Ni<sub>7</sub>Mg in Fm-3m, (001) biaxial strain, ε = -0.5%
functional: DFT-r2SCAN
remark: doubtful
magnetization M: 0.51 μB per atom

ZrIrCuAl in P-43m
functional: DFT (LDA)
formation energy from the elements: -0.58 eV per atom

Co3Pt2Al3 in R-3m, on the lattice of Co3Pt2Ni3
functional: DFT-PBEsol
magnetization M: 0.46 μB per atom

C<sub>4</sub>Br<sub>4</sub>S<sub>3</sub> in P-1
functional: r2SCAN+D3(BJ)
lowest zone-centre optic mode frequency (negative when imaginary): 21.90 cm⁻¹

C6Cl8O4 in P-1
functional: r2SCAN+D3(BJ)
volume: 18.9 Å3/atom

YbCuIn<sub>2</sub> in Cmcm
functional: MACE-MPA-0 (machine-learned potential)
volume: 22.3 Å3/atom

Y<sub>5</sub>CoHg<sub>4</sub> in P4/mmm
functional: DFT-HSE06
magnetization M: 0.07 μB per atom

ordered Mg<sub>0.5</sub>Zn<sub>0.5</sub>O in I-42d, (001) biaxial strain, ε = -0.75%
functional: DFT-PBEsol
remark: without LO-TO splitting
highest Γ-point phonon frequency: 551 cm⁻¹